crystal  symmetry  case  theory  remark  result
H-decorated asymmetric Σ75 (3 -4 0)/(2 -11 10) grain boundary (52.2°) in bcc Mo  -  lowest arrangement found, 2.69 solute atoms per nm²  r²SCAN  -  shortest H-Mo contact 1.87 Å; average atoms-in-molecules (AIM) charge of the H solutes -0.47 e; average Voronoi volume per H solute atom 10.3 Å³
H at the asymmetric 60° grain boundary (-9 3 4)/(-5 -1 20) in C11b MoSi2  -  lowest arrangement found, 3.32 solute atoms per nm²  r²SCAN  the solute changed the boundary's structure  shortest H-Mo contact 1.77 Å; average atoms-in-molecules (AIM) charge of the H solutes -0.41 e; average Voronoi volume per H solute atom 11.0 Å³
Mo2C  Pbcn  H trapped at a vacancy of Mo, H next to 3 Mo and 1 C  r²SCAN  -  nearest H–Mo separation 1.79 Å; nearest H–C separation 2.12 Å; H offset from the closest perfect-lattice Mo position (a vacancy) 1.46 Å
Mo₃Si  #223  hydrogen trapped by the molybdenum vacancy, H coordinated by 3 Mo and 1 Si  r²SCAN  -  nearest H–Mo separation 1.87 Å; nearest H–Si separation 2.39 Å; H offset from the closest perfect-lattice Mo position (a vacancy) 1.37 Å